First-principles data

NaAlS<sub>2</sub> (No. 166)
functional: r2SCAN+rVV10
hole self-trapping energy: 0.03 eV
depth of the self-trapped hole's level: 0.72 eV

Na2GeO3 (Cmc21)
functional: r2SCAN+rVV10
hole self-trapping energy: 0.77 eV
depth of the self-trapped hole's level: 1.93 eV

CaHf(BO<sub>3</sub>)<sub>2</sub> (No. 148)
functional: r²SCAN
hole self-trapping energy: 0.83 eV
depth of the self-trapped hole's level: 2.22 eV

CaPbAlTaO6 (R3)
functional: r²SCAN
hole self-trapping energy: 0.49 eV
depth of the self-trapped hole's level: 1.29 eV

HgBeF<sub>4</sub> (No. 14)
functional: r²SCAN
hole self-trapping energy: 1.31 eV
depth of the self-trapped hole's level: 3.69 eV

magnesium hydroxide bromide (No. 156)
functional: r2SCAN+rVV10
hole self-trapping energy: 0.39 eV
depth of the self-trapped hole's level: 1.18 eV

aragonite calcium carbonate (No. 62)
functional: r²SCAN
hole self-trapping energy: 0.83 eV
depth of the self-trapped hole's level: 2.15 eV

Cs<sub>3</sub>(SH)<sub>2</sub>(SeH) (No. 2)
functional: r²SCAN
hole self-trapping energy: 0.83 eV
depth of the self-trapped hole's level: 2.46 eV

SrSn<sub>3</sub>O<sub>4</sub> (No. 190)
functional: r²SCAN
remark: no self-trapped carrier was found
hole self-trapping energy: 0.00 eV

Sr5H2Si2O8 (P21/c)
functional: r²SCAN
hole self-trapping energy: 1.28 eV
depth of the self-trapped hole's level: 4.22 eV

zinc metavanadate (No. 12)
functional: r²SCAN
hole self-trapping energy: 0.19 eV
depth of the self-trapped hole's level: 1.18 eV

NaAcS<sub>2</sub> (No. 166)
functional: r2SCAN+rVV10
hole self-trapping energy: 0.20 eV
depth of the self-trapped hole's level: 0.95 eV

TlY(C<sub>2</sub>O<sub>4</sub>)<sub>2</sub>·4H<sub>2</sub>O (No. 88)
functional: r2SCAN+rVV10
hole self-trapping energy: 1.14 eV
depth of the self-trapped hole's level: 2.74 eV

Ba<sub>2</sub>Sr<sub>6</sub>Hf<sub>2</sub>Sn<sub>2</sub>O<sub>14</sub>SeS (No. 5)
functional: r²SCAN
hole self-trapping energy: 0.23 eV
depth of the self-trapped hole's level: 1.39 eV

NaSrTaSiO6 (F-43m)
functional: r²SCAN
hole self-trapping energy: 0.32 eV
depth of the self-trapped hole's level: 1.13 eV

GeF2 (P212121)
functional: r2SCAN+rVV10
hole self-trapping energy: 1.33 eV
depth of the self-trapped hole's level: 3.09 eV
hole hopping barrier: 0.45 eV